OFR2 gives Al substituting for Pt in fluorite-type PtSn2 in Fm-3m (1 in 8) (remark: doubtful) a DOS within ~0.4 eV of E_F of 0.421 states/eV per atom.
r²SCAN+SOC predicts that a neutral Sn-site vacancy (V_Sn) in rhombohedral Y2SnC in R-3m (28-atom cell) has a DOS within ~0.4 eV of E_F of 0.322 states/eV per atom.
DFT (PBEsol) gives FeCo5Ga2 in I4/mmm a DOS within ~0.4 eV of E_F of 0.864 states/eV per atom, a spin polarization ratio near the Fermi energy of -52.47 % and a maximum atom-resolved spin moment of 2.730 μ_B.
r²SCAN+SOC gives a neutral Nb-on-Ti antisite (Nb_Ti) (site 2 of 2) in rhombohedral Ti2HfNb2C5 in R3m (40-atom cell) a DOS within ~0.4 eV of E_F of 0.266 states/eV per atom.
DFT (r2SCAN) predicts that orthorhombic Pt18Ge11As in Amm2 has a DOS within ~0.4 eV of E_F of 0.373 states/eV per atom.
HSE12 predicts that a neutral interstitial H atom (H_i) in tetragonal Mg2Sc3Ag in P4/mmm (24-atom cell) has a DOS within ~0.4 eV of E_F of 0.546 states/eV per atom.
r²SCAN+SOC gives orthorhombic Hf2ZrRu3Ge2Si in Amm2 a DOS within ~0.4 eV of E_F of 0.417 states/eV per atom.
hybrid DFT (HSE06) predicts that Ti substituting for Ta (site 1 of 3) in Ta5Al3 in Cmmm (1 in 20) has a DOS within ~0.4 eV of E_F of 0.449 states/eV per atom.
hybrid DFT (HSE06) predicts that Fe2P-type Pt2Ge in P-62m has a DOS within ~0.4 eV of E_F of 0.184 states/eV per atom.
hybrid DFT (HSE06) predicts that a neutral Ag-on-Al antisite (Ag_Al) (site 2 of 3) in monoclinic YAg7Al5 in C2 (26-atom cell) has a DOS within ~0.4 eV of E_F of 0.273 states/eV per atom.
DFT (PBEsol) predicts that Cl substituting for Te (Cl_Te) in rhombohedral Sc2AsTe in R-3m (1 in 7) has a DOS within ~0.4 eV of E_F of 0.464 states/eV per atom.
hybrid DFT (HSE06) predicts that tetragonal TiNiAl5 in P4/mmm has a DOS within ~0.4 eV of E_F of 0.365 states/eV per atom.
hybrid DFT (HSE06) predicts that a neutral interstitial H atom (H_i) in tetragonal Ba2CuGa3Ge4 in P-4m2 (30-atom cell) has a DOS within ~0.4 eV of E_F of 0.238 states/eV per atom.
HSEsol predicts that tetragonal PtAgCu6 in P4/mmm has a DOS within ~0.4 eV of E_F of 0.181 states/eV per atom.
DFT (r2SCAN) predicts that Ni substituting for Ru (Ni_Ru) (site 3 of 3) in tetragonal Ru6RhAl7 in P4/mmm (16.7% Ni) has a DOS within ~0.4 eV of E_F of 0.576 states/eV per atom.
optB86b-vdW+SOC predicts that tetragonal Ir4Ni4Pd in I4/mmm has a DOS within ~0.4 eV of E_F of 1.506 states/eV per atom, a maximum atom-resolved spin moment of 0.296 μ_B and a maximum on-site orbital magnetic moment (absolute value) of 0.018 μ_B.
DFT (r2SCAN) gives W substituting for Cr in NbCrN in P4/nmm (1 in 8) a DOS within ~0.4 eV of E_F of 0.359 states/eV per atom.
DFT (PBEsol) predicts that cubic AgCo4MnSe8 in F-43m has a DOS within ~0.4 eV of E_F of 0.379 states/eV per atom, a spin polarization ratio near the Fermi energy of 21.55 % and a maximum atom-resolved spin moment of 3.551 μ_B.
DFT (PBEsol) gives Ga substituting for In (Ga_In) in rhombohedral MgPd3In3 in R-3m (1 in 12) a DOS within ~0.4 eV of E_F of 0.399 states/eV per atom.
TM gives a neutral Sb-site vacancy (V_Sb) in a sheet of GaAl3N3Sb (32-atom cell) (remark: doubtful) a DOS within ~0.4 eV of E_F of 0.152 states/eV per atom.
MS-PBEl gives Sr2RhPtN in P4/mmm a DOS within ~0.4 eV of E_F of 0.387 states/eV per atom.
hybrid DFT (HSE06) gives the neutral S self-interstitial (S_i) in cubic copper thiophosphate (Cu3PS4) in P-43m (32-atom cell) (remark: doubtful: the run may have ended in a false, metastable or unconverged electronic or spin state) a DOS within ~0.4 eV of E_F of 0.246 states/eV per atom.
HSE12s gives a neutral In-site vacancy (V_In) (9-fold site) in tetragonal PtIn5 in I4/mcm (24-atom cell) (remark: doubtful) a DOS within ~0.4 eV of E_F of 0.300 states/eV per atom.
SCAN+rVV10 gives Ta substituting for Ca (Ta_Ca) in infinite-layer CaCuO2 (1 in 8) a DOS within ~0.4 eV of E_F of 0.192 states/eV per atom.
DFT (PBEsol) predicts that a neutral Ni-site vacancy (V_Ni) in tetragonal MnPdNi2 in P4/mmm (32-atom cell) has a DOS within ~0.4 eV of E_F of 1.186 states/eV per atom, a spin polarization ratio near the Fermi energy of 8.21 %, a total spin magnetic moment of the cell of 37.47 μ_B and a maximum atom-resolved spin moment of 3.468 μ_B.
HSE12 predicts that Bi substituting for Sb (next to 2 Nb and 8 Ti) in Ti8Nb2CrSb5 in C2 (1 in 10) has a DOS within ~0.4 eV of E_F of 0.478 states/eV per atom.
OFR2 predicts that a neutral Mg-on-Rh antisite (site 1 of 2) in MgRh2Ni in I-4m2 (32-atom cell) has a DOS within ~0.4 eV of E_F of 0.969 states/eV per atom.
DFT-LDA predicts that Mo substituting for Zr (Mo_Zr) in tetragonal MnFeZrSi2 in I-4m2 (1 in 5) has a DOS within ~0.4 eV of E_F of 0.785 states/eV per atom, a spin polarization ratio near the Fermi energy of -28.84 %, a total spin magnetic moment of the cell of 18.35 μ_B and a maximum atom-resolved spin moment of 2.191 μ_B.
DFT-LDA gives Y2RhNi3Ga4 in C222 a DOS within ~0.4 eV of E_F of 0.623 states/eV per atom.
hybrid DFT (HSE06) gives trigonal IrGe4 in P3121 a DOS within ~0.4 eV of E_F of 0.173 states/eV per atom.
hybrid DFT (HSE06) predicts that Ba5Al5Sn in P-6m2 (remark: doubtful) has a DOS within ~0.4 eV of E_F of 0.297 states/eV per atom.
DFT (PBEsol) gives monoclinic Ni6Ag2SnPb11 in Pm a DOS within ~0.4 eV of E_F of 0.500 states/eV per atom.